Computed values

B4 ZnO, Ag incorporated on the Zn sublattice paired with Si incorporated on the Zn sublattice, charge +1, C1 symmetry, local vibrational mode: the 4th highest of 5, mostly of atoms other than the defect's Si
functional: DFT-r2SCAN
fractional contribution to the mode's kinetic energy from the larger contributor of 2 oxygen atoms 1.67 Å from the defect's silicon: 0.32
fraction of the mode's kinetic energy on an O atom 1.67 Å from the defect's Si (smaller fraction of 2 such atoms): 0.27
mode kinetic energy fraction on O at 1.66 Å from the defect's Si: 0.26
mode kinetic energy fraction on O at 1.63 Å from the defect's Si: 0.10
fractional contribution of the defect's silicon atom to the kinetic energy of the mode: 0.04